Formula, Symmetry, Case, Theory, Adsorption energy of whole CH4 in r2SCAN [eV]
TlLaLi, P6̄m2, (101̄1)-oriented surface, DFT (r2SCAN), -0.12
copper diselenide, Pnnm, (010)-oriented surface, DFT (r2SCAN), -0.07
niobium phosphide, P6̄m2, (101̄0)-oriented surface, DFT (r2SCAN), -0.27
Ta5Ni, C2/m, (20-1) surface, DFT (r2SCAN), -0.12
AlPtHf, P6̄2m, (112̄1)-oriented surface, DFT (r2SCAN), -0.25
GaAl4Sb5, Imm2, (010) surface, DFT (r2SCAN), -0.08
AuY₅Te₄, I4/m, (001)-oriented surface, DFT (r2SCAN), -0.17
Sn₂Ni₄Sr, I4/mcm, (100)-oriented surface, DFT (r2SCAN), -0.20
MgHg2Te3, Cc, (010) surface, DFT (r2SCAN), -0.14
PdTa, P4/nmm, (110)-oriented surface, DFT (r2SCAN), -0.13
La3ZnSi3, Cmcm, (010) surface, DFT (r2SCAN), -0.18
ScFeGe, P-62m, (11-21) surface, DFT (r2SCAN), -0.28